[r2SCAN meta-GGA] La-Ir-Zn compound LaIrZn [P-6m2, No. 187], (11-20)-oriented surface, thickness t = 10.8 Å: mean nearest-neighbor separation = 2.649 Å, distance between the top and bottom atomic planes of the slab = 8.885 Å, shortest interatomic distance d_min = 2.428 Å
[optB88-vdW] ordered HfS₀.₅Se₁.₅ [Pmn2₁, No. 31] (remark: doubtful: it includes the strain energy of another functional's geometry): formation enthalpy = -1.52 eV atom⁻¹